Calculated properties

amorphous SiOCN with 11% H (modelled as Si40O40N18C10H14), one HF molecule, at one cell's bottleneck, centred 2.55 Å from the nearest atom of the undisturbed glass, closest contact H to O 2.33 Å by r2SCAN on r2SCAN+rVV10 geometries (remark: not checked against measurements; the glass is a bond-switching model; for the intact gas, which may also react with the glass) → permeation barrier (highest point on the lowest-barrier path through the glass, relative to the free gas) -0.25 eV, percolation barrier for diffusion through the glass, measured from the deepest site 0.37 eV
organosilica glass (SiCOH) with Si:CH3 = 3:2 (model composition Si27C18O45H54), one CH4 molecule, at one cell's bottleneck, centred 1.98 Å from the nearest atom of the undisturbed glass, closest contact H to H 2.02 Å by r2SCAN+rVV10 (remark: not checked against measurements; the glass is a bond-switching model; one of the path's saddles is unconfirmed, so the barrier may be too low) → permeation barrier (highest point on the lowest-barrier path through the glass, relative to the free gas) 0.00 eV, percolation barrier for diffusion through the glass, measured from the deepest site 0.24 eV, change in the permeation barrier due to zero-point motion 0.06 eV
hydrogenated amorphous silicon carbonitride (SiCN:H) with 21% H (modelled as Si46N32C26H28), one triplet O2 molecule by r2SCAN on r2SCAN+rVV10 geometries (remark: not checked against measurements; the glass is a bond-switching model; the search can miss sites where the gas takes an electron or reacts; for the intact gas, which may also react with the glass; may be too low, as a cell with no path isn't counted; in some cells another electronic state may be lower) → median E_a for permeation (highest transition state on the easiest route through the glass vs. the free gas, n = 3 cells) 1.41 eV, median percolation barrier for diffusion through 3 glass cells, each measured from its deepest site 1.50 eV
non-crystalline Si4O5N2, one Ne atom, at one cell's bottleneck, in a ring of 6 Si, 1 N and 5 O atoms, centred 2.07 Å from the nearest atom of the undisturbed glass, closest contact Ne to O 2.35 Å by PBE0-D3(BJ) on r2SCAN+rVV10 geometries (remark: not checked against measurements; a learned potential made the glass) → permeation barrier (highest point on the lowest-barrier path through the glass, relative to the free gas) 0.82 eV, percolation barrier for diffusion through the glass, measured from the deepest site 0.91 eV
silicon oxycarbide (amorphous, 9 at% C, 0 at% H, model formula Si42C10O64), one Kr atom, at one cell's bottleneck, in a ring of 6 Si, 1 C and 5 O atoms, centred 1.8 Å from the nearest atom of the undisturbed glass, closest contact Kr to O 2.51 Å by rev-vdW-DF2 on r2SCAN+rVV10 geometries (remark: not checked against measurements; the glass is a bond-switching model) → permeation barrier (highest point on the lowest-barrier path through the glass, relative to the free gas) 4.11 eV, percolation barrier for diffusion through the glass, measured from the deepest site 4.46 eV
densified amorphous SiO2 network, one H2O molecule, at one cell's bottleneck, in a ring of 10 Si and 10 O atoms, centred 1.91 Å from the nearest atom of the undisturbed glass, closest contact H to O 1.69 Å by PBE0-D3(BJ) on r2SCAN+rVV10 geometries (remark: not checked against measurements; the glass is a bond-switching model) → permeation barrier (highest point on the lowest-barrier path through the glass, relative to the free gas) 0.61 eV, percolation barrier for diffusion through the glass, measured from the deepest site 1.10 eV
a-C:H with 36 at.% H (modeled as C96H54), one NO molecule, at one cell's bottleneck, in a ring of 21 C atoms, centred 1.29 Å from the nearest atom of the undisturbed glass, closest contact O to H 2.07 Å by PBE0-D3(BJ) on r2SCAN+rVV10 geometries (remark: not checked against measurements; the glass is a bond-switching model; the search can miss sites where the gas takes an electron or reacts) → permeation barrier (highest point on the lowest-barrier path through the glass, relative to the free gas) 1.06 eV, percolation barrier for diffusion through the glass, measured from the deepest site 1.37 eV
amorphous SiO2 with one OH group per six Si atoms (Si36O75H6 model), one Ar atom, at one cell's bottleneck, in a ring of 12 Si and 12 O atoms, centred 2.28 Å from the nearest atom of the undisturbed glass, closest contact Ar to O 2.77 Å by r2SCAN on r2SCAN+rVV10 geometries (remark: not checked against measurements; the glass is a bond-switching model) → permeation barrier (highest point on the lowest-barrier path through the glass, relative to the free gas) 0.60 eV, percolation barrier for diffusion through the glass, measured from the deepest site 0.71 eV
amorphous Al2SiO5, one N2 molecule, at one cell's bottleneck, in a ring of 4 Al, 2 Si and 6 O atoms, centred 1.57 Å from the nearest atom of the undisturbed glass, closest contact N to O 2.40 Å by PBE0-D3(BJ) on r2SCAN+rVV10 geometries (remark: not checked against measurements; a learned potential made the glass; bonds of the glass change; a lower path may be missing) → permeation barrier (highest point on the lowest-barrier path through the glass, relative to the free gas) 3.21 eV, percolation barrier for diffusion through the glass, measured from the deepest site 3.08 eV
sp²-bonded amorphous BN, one Ne atom, at one cell's bottleneck, in a ring of 6 B and 6 N atoms, centred 1.88 Å from the nearest atom of the undisturbed glass, closest contact Ne to B 2.17 Å by rev-vdW-DF2 on r2SCAN+rVV10 geometries (remark: not checked against measurements; the glass is a bond-switching model) → permeation barrier (highest point on the lowest-barrier path through the glass, relative to the free gas) 3.07 eV
non-crystalline AlN, one Ne atom, at one cell's bottleneck, in a ring of 4 Al and 4 N atoms, centred 1.24 Å from the nearest atom of the undisturbed glass, closest contact Ne to Al 1.94 Å by PBE0-D3(BJ) on r2SCAN+rVV10 geometries (remark: not checked against measurements; a learned potential made the glass; bonds of the glass change) → permeation barrier (highest point on the lowest-barrier path through the glass, relative to the free gas) 4.12 eV, percolation barrier for diffusion through the glass, measured from the deepest site 3.62 eV
non-crystalline Al2O3, one Ne atom by r2SCAN on r2SCAN+rVV10 geometries (remark: not checked against measurements; a learned potential made the glass) → median E_a for permeation (highest transition state on the easiest route through the glass vs. the free gas, n = 5 cells) 2.96 eV, median percolation barrier for diffusion through 5 glass cells, each measured from its deepest site 2.60 eV
organosilicate glass (SiCOH) with 25% of its bridges as Si-CH2-Si (Si32C16O48H32 model), one Ar atom, at one cell's bottleneck, in a ring of 8 Si, 2 C and 6 O atoms, centred 1.72 Å from the nearest atom of the undisturbed glass, closest contact Ar to H 2.66 Å by rev-vdW-DF2 on r2SCAN+rVV10 geometries (remark: not checked against measurements; the glass is a bond-switching model) → permeation barrier (highest point on the lowest-barrier path through the glass, relative to the free gas) 0.81 eV, percolation barrier for diffusion through the glass, measured from the deepest site 1.02 eV
borophosphosilicate glass (Si28B6P4O75, B:P:Si = 3:2:14), one He atom, at one cell's bottleneck, in a ring of 5 Si, 3 B, 1 P and 9 O atoms, centred 1.91 Å from the nearest atom of the undisturbed glass, closest contact He to B 2.22 Å by r2SCAN+rVV10 (remark: not checked against measurements; the glass is a bond-switching model) → permeation barrier (highest point on the lowest-barrier path through the glass, relative to the free gas) 0.33 eV, percolation barrier for diffusion through the glass, measured from the deepest site 0.38 eV, change in the permeation barrier due to zero-point motion 0.05 eV
amorphous Si2N2O, one triplet O2 molecule, at one cell's bottleneck, centred 1 Å from the nearest atom of the undisturbed glass, closest contact O to O 2.14 Å by PBE0-D3(BJ) on r2SCAN+rVV10 geometries (remark: not checked against measurements; a learned potential made the glass; the search can miss sites where the gas takes an electron or reacts; for the intact gas, which may also react with the glass; the gas reacts beyond the saddle; the gas is partly an ion, which semilocal DFT favours; another electronic state may be lower) → permeation barrier (highest point on the lowest-barrier path through the glass, relative to the free gas) 5.61 eV, percolation barrier for diffusion through the glass, measured from the deepest site 5.50 eV
amorphous ZrO2, one Ne atom by rev-vdW-DF2 on r2SCAN+rVV10 geometries (remark: not checked against measurements; a learned potential made the glass) → median E_a for permeation (highest transition state on the easiest route through the glass vs. the free gas, n = 5 cells) 3.17 eV, median percolation barrier for diffusion through 5 glass cells, each measured from its deepest site 2.43 eV
OSG (SiCOH) with one methyl group per Si atom (modeled as Si22C22O33H66), one CO molecule, at one cell's bottleneck, centred 1.75 Å from the nearest atom of the undisturbed glass, closest contact C to H 2.43 Å by PBE0-D3(BJ) on r2SCAN+rVV10 geometries (remark: not checked against measurements; the glass is a bond-switching model; what the saddle joins is unconfirmed; the top is approximate, as no saddle converged) → permeation barrier (highest point on the lowest-barrier path through the glass, relative to the free gas) 0.05 eV, percolation barrier for diffusion through the glass, measured from the deepest site 0.27 eV
organosilicate glass (SiCOH) with CH3/Si = 1/3 (Si30C10O55H30 model), one HF molecule by r2SCAN+rVV10 (remark: not checked against measurements; the glass is a bond-switching model; in some cells a lower path may be missing, or the gas only turns or shifts at the saddle) → median E_a for permeation (highest transition state on the easiest route through the glass vs. the free gas, n = 5 cells) -0.24 eV, ZPE-corrected E_a for permeation (energy maximum on the lowest-barrier route through the amorphous solid, relative to the free gaseous permeant, median of 5 cells) -0.20 eV, median percolation barrier for diffusion through 5 glass cells, each measured from its deepest site 0.37 eV, ZPVE-corrected diffusion energy barrier (top of the easiest percolation path through the glass, lowest-energy site taken as zero, median over 5 cells) 0.33 eV
amorphous SiBCN containing 8 atomic percent hydrogen (modeled as Si28B24N54C8H10), one H2 molecule, at one cell's bottleneck, in a ring of 3 Si, 4 B, 1 C and 6 N atoms, centred 1.54 Å from the nearest atom of the undisturbed glass, closest contact H to H 1.79 Å by PBE0-D3(BJ) on r2SCAN+rVV10 geometries (remark: not checked against measurements; the glass is a bond-switching model; for the intact gas, which may also react with the glass) → permeation barrier (highest point on the lowest-barrier path through the glass, relative to the free gas) 0.51 eV, percolation barrier for diffusion through the glass, measured from the deepest site 0.69 eV
amorphous H12Si108 (a-Si:H, 10 at.% H), one H2 molecule, at one cell's bottleneck, centred 2.23 Å from the nearest atom of the undisturbed glass, closest contact H to Si 2.25 Å by PBE0-D3(BJ) on r2SCAN+rVV10 geometries (remark: not checked against measurements; a learned potential made the glass; for the intact gas, which may also react with the glass; the gas only turns or shifts at the saddle; the barrier is only a lower bound for its path) → permeation barrier (highest point on the lowest-barrier path through the glass, relative to the free gas) 1.28 eV, percolation barrier for diffusion through the glass, measured from the deepest site 1.04 eV
hydrogenated amorphous silicon carbonitride (SiCN:H) with 39% H (modelled as Si36N22C28H54), one CO molecule, at one cell's bottleneck, in a ring of 12 Si, 5 C and 7 N atoms, centred 1.38 Å from the nearest atom of the undisturbed glass, closest contact C to H 2.02 Å by PBE0-D3(BJ) on r2SCAN+rVV10 geometries (remark: not checked against measurements; the glass is a bond-switching model; for the intact gas, which may also react with the glass) → permeation barrier (highest point on the lowest-barrier path through the glass, relative to the free gas) 1.25 eV, percolation barrier for diffusion through the glass, measured from the deepest site 1.64 eV
non-crystalline TiO2, one H2O molecule, at one cell's bottleneck, centred 1.88 Å from the nearest atom of the undisturbed glass, closest contact H to O 1.32 Å by r2SCAN on r2SCAN+rVV10 geometries (remark: not checked against measurements; a learned potential made the glass; for the intact gas, which may also react with the glass; the gas reacts beyond the saddle; a lower path may be missing) → permeation barrier (highest point on the lowest-barrier path through the glass, relative to the free gas) 1.58 eV, percolation barrier for diffusion through the glass, measured from the deepest site 2.13 eV
hydrogenated silicon nitride glass (SiN:H, H atomic fraction 20%) represented by Si44N62H26, one triplet O2 molecule, at one cell's bottleneck, in a ring of 9 Si and 9 N atoms, centred 1.79 Å from the nearest atom of the undisturbed glass, closest contact O to H 1.99 Å by PBE0-D3(BJ) on r2SCAN+rVV10 geometries (remark: not checked against measurements; the glass is a bond-switching model; the search can miss sites where the gas takes an electron or reacts; for the intact gas, which may also react with the glass) → permeation barrier (highest point on the lowest-barrier path through the glass, relative to the free gas) 0.91 eV, percolation barrier for diffusion through the glass, measured from the deepest site 1.19 eV
PSG with a 1:8 P:Si atomic ratio (modeled as Si32P4O74), one CO2 molecule by rev-vdW-DF2 on r2SCAN+rVV10 geometries (remark: not checked against measurements; the glass is a bond-switching model; in some cells what the saddle joins is unconfirmed, or the barrier is only a lower bound for its path) → median E_a for permeation (highest transition state on the easiest route through the glass vs. the free gas, n = 5 cells) 0.95 eV, median percolation barrier for diffusion through 5 glass cells, each measured from its deepest site 1.29 eV
amorphous fluorinated silicon oxide (SiOF) with 7 at.% fluorine (simulation cell Si36F8O68), one H2 molecule by r2SCAN on r2SCAN+rVV10 geometries (remark: not checked against measurements; the glass is a bond-switching model) → median E_a for permeation (highest transition state on the easiest route through the glass vs. the free gas, n = 5 cells) 0.28 eV, median percolation barrier for diffusion through 5 glass cells, each measured from its deepest site 0.32 eV